Task: estimate the DFT-LDA result for Cr5Fe3 (Cmmm) (remark: doubtful).
Answer: Voigt–Reuss–Hill shear modulus 124.3 GPa, VRH Young's modulus 328.5 GPa, Poisson's ratio (Hill) 0.322, v<sub>L</sub> (polycrystal) 7.450 km s⁻¹, polycrystalline transverse sound velocity 3.820 km s⁻¹ and Debye temperature derived from elastic moduli 583.2 K

Q: What does MACE-MPA-0 (machine-learned potential) give for ScSbRu2O6 (C2/m)?
A: The Voigt–Reuss–Hill shear modulus is 54.66 GPa, the VRH Young's modulus is 149.4 GPa, the Poisson's ratio (Hill) is 0.366, the v<sub>L</sub> (polycrystal) is 6.308 km s⁻¹, the polycrystalline transverse sound velocity is 2.896 km s⁻¹ and the Debye temperature derived from elastic moduli is 426.2 K.

Task: estimate the CHGNet 0.3.0 (machine-learned potential) result for trigonal ZnCoBa<sub>2</sub>O<sub>2</sub>S<sub>2</sub> (P3m1, trigonal).
Answer: Voigt–Reuss–Hill shear modulus 8.50 GPa, VRH Young's modulus 24.12 GPa, stiffness matrix element C11 58.53 GPa, stiffness matrix element C12 43.46 GPa, stiffness matrix element C13 43.52 GPa and stiffness matrix element C33 66.85 GPa

Task: estimate the PET-OMat-S (machine-learned potential) result for orthorhombic CoIr<sub>2</sub>Mo (Ama2, orthorhombic).
Answer: Voigt–Reuss–Hill shear modulus 149.9 GPa, VRH Young's modulus 381.8 GPa, Poisson's ratio (Hill) 0.273, v<sub>L</sub> (polycrystal) 5.435 km s⁻¹, polycrystalline transverse sound velocity 3.036 km s⁻¹ and Debye temperature derived from elastic moduli 419.9 K